Simulation summary

Al3Ir (P63/mmc), free-standing 1.35 nm diameter [2-1-10] nanowire, 40 atoms per repeat, as Al30Ir10
functional: RPBE on rescaled r2SCAN geometries
remark: not checked against measurements
energy per atom relative to the bulk crystal at 0 K: 0.405 eV atom⁻¹
effective surface energy γ_eff at 0 K (excess energy per nominal area): 1.40 J/m²

Ru2Si (Pnma), free-standing 0.58 nm diameter [001] nanowire, 15 atoms per repeat, as Ru10Si5
functional: RPBE on rescaled r2SCAN geometries
remark: not checked against measurements; partly reconstructed from the ideal cut
energy per atom relative to the bulk crystal at 0 K: 1.262 eV atom⁻¹
effective surface energy γ_eff at 0 K (excess energy per nominal area): 2.21 J/m²

zirconium nitride (ZrN) (Fm-3m), isolated [100] nanowire with a diameter of 0.45 nm, made, 6 atoms per repeat, as Zr3N3
functional: PBEsol on rescaled r2SCAN geometries
remark: not checked against measurements; run without spin, though it may be magnetic
energy per atom relative to the bulk crystal at 0 K: 1.691 eV atom⁻¹
effective surface energy γ_eff at 0 K (excess energy per nominal area): 2.56 J/m²

ditantalum nitride (Ta2N) (P-3m1), freestanding 1.96 nm (0001) film, 12 atomic layers, both faces Ta-terminated and cut 1.26 Å above the next N layer
functional: r²SCAN
remark: not checked against measurements
energy per atom relative to the bulk crystal at 0 K: 0.265 eV atom⁻¹
effective surface energy γ_eff at 0 K (excess energy per nominal area): 3.11 J/m²

gold (Au) (Fm-3m), isolated [110] nanowire with a diameter of 2.05 nm, made, 55 atoms per repeat
functional: r²SCAN
remark: not checked against measurements
energy per atom relative to the bulk crystal at 0 K: 0.209 eV atom⁻¹
effective surface energy γ_eff at 0 K (excess energy per nominal area): 0.98 J/m²

titanium trialuminide (Al3Ti) (I4/mmm), isolated [110] nanowire with a diameter of 0.86 nm, made, D022 structure, 20 atoms per repeat, as Al15Ti5
functional: PBEsol on rescaled r2SCAN geometries
remark: not checked against measurements
energy per atom relative to the bulk crystal at 0 K: 0.871 eV atom⁻¹
effective surface energy γ_eff at 0 K (excess energy per nominal area): 1.92 J/m²

Ni2Al3 (P-3m1), free-standing 0.46 nm diameter [2-1-10] nanowire, 5 atoms per repeat, as Al3Ni2
functional: RPBE on rescaled r2SCAN geometries
remark: not checked against measurements
energy per atom relative to the bulk crystal at 0 K: 1.313 eV atom⁻¹
effective surface energy γ_eff at 0 K (excess energy per nominal area): 1.75 J/m²

diplatinum silicide (Pt2Si) (I4/mmm), isolated [001] nanowire with a diameter of 0.45 nm, made, 6 atoms per repeat, as Pt4Si2
functional: r²SCAN
remark: not checked against measurements; partly reconstructed from the ideal cut
energy per atom relative to the bulk crystal at 0 K: 1.464 eV atom⁻¹
effective surface energy γ_eff at 0 K (excess energy per nominal area): 1.69 J/m²